{"compound": "gaseous HfCl3Br⁺", "system": "doublet, cation of: bromotrichlorohafnium", "method": "ωB97X-D3(BJ)", "shortest Hf-Cl distance (center to ligand) [Å]": 2.269, "longest Hf-Cl distance (center to ligand) [Å]": 2.355, "Hf-Br distance [Å]": 2.573, "smallest Br-Hf-Cl angle [degrees]": 71, "largest Br-Hf-Cl angle [degrees]": 115, "Cl-Hf-Cl angle [degrees]": 116}
{"compound": "gaseous HfCl3(NEt2)⁻", "system": "doublet, anion of: trichloro(diethylamido)hafnium", "method": "ωB97X-D3(BJ)", "shortest Hf-Cl distance (center to ligand) [Å]": 2.437, "longest Hf-Cl distance (center to ligand) [Å]": 2.452, "Hf-N distance [Å]": 2.039, "smallest Cl-Hf-Cl angle [degrees]": 97, "largest Cl-Hf-Cl angle [degrees]": 144, "smallest Cl-Hf-N angle [degrees]": 97}
{"compound": "gaseous HfCl2(NH3)⁻", "system": "doublet, anion of: amminedichlorohafnium", "method": "ωB97X-D3(BJ)", "shortest Hf-Cl distance (center to ligand) [Å]": 2.396, "longest Hf-Cl distance (center to ligand) [Å]": 2.485, "Hf-N distance [Å]": 2.553, "Cl-Hf-Cl angle [degrees]": 134, "smallest Cl-Hf-N angle [degrees]": 74, "largest Cl-Hf-N angle [degrees]": 152}
{"compound": "gaseous HfCl3(Me-amd)⁺", "system": "doublet, cation of: trichloro(N,N'-dimethylacetamidinato)hafnium", "method": "ωB97X-D3(BJ)", "shortest Hf-Cl distance (center to ligand) [Å]": 2.304, "longest Hf-Cl distance (center to ligand) [Å]": 2.319, "shortest Hf-N distance (center to ligand) [Å]": 2.301, "longest Hf-N distance (center to ligand) [Å]": 2.318, "smallest Cl-Hf-Cl angle [degrees]": 108, "largest Cl-Hf-Cl angle [degrees]": 114}
{"compound": "gaseous HfCl3(OSiMe3)⁺", "system": "doublet, cation of: trichloro(trimethylsiloxo)hafnium", "method": "ωB97X-D3(BJ)", "shortest Hf-Cl distance (center to ligand) [Å]": 2.305, "longest Hf-Cl distance (center to ligand) [Å]": 2.317, "Hf-O distance [Å]": 1.970, "smallest Cl-Hf-Cl angle [degrees]": 112, "largest Cl-Hf-Cl angle [degrees]": 113, "smallest Cl-Hf-O angle [degrees]": 102}
{"compound": "gaseous HfCl3(OSiMe3)⁻", "system": "doublet, anion of: trichloro(trimethylsiloxo)hafnium", "method": "ωB97X-D3(BJ)", "shortest Hf-Cl distance (center to ligand) [Å]": 2.429, "longest Hf-Cl distance (center to ligand) [Å]": 2.447, "Hf-O distance [Å]": 1.971, "smallest Cl-Hf-Cl angle [degrees]": 94, "largest Cl-Hf-Cl angle [degrees]": 149, "smallest Cl-Hf-O angle [degrees]": 93}
{"compound": "gaseous HfCl3(NSi2H6)", "system": "NSi2H6: disilylamido", "method": "PBE0-D3(BJ)", "shortest Hf-Cl distance (centre to ligand) [Å]": 2.314, "longest Hf-Cl distance (centre to ligand) [Å]": 2.325, "Hf-N distance (centre to ligand) [Å]": 1.996, "intrinsic atomic orbital charge on the central Hf [e]": 1.27, "Bader charge on the central Hf [e]": 2.44}
{"compound": "gaseous HfCl3(NiPr2)", "system": "name: trichloro(diisopropylamido)hafnium", "method": "ωB97X-D3(BJ)", "shortest Hf-Cl distance (center to ligand) [Å]": 2.340, "longest Hf-Cl distance (center to ligand) [Å]": 2.355, "Hf-N distance [Å]": 1.970, "Cl-Hf-Cl angle [degrees]": 111, "Cl-Hf-N angle [degrees]": 108}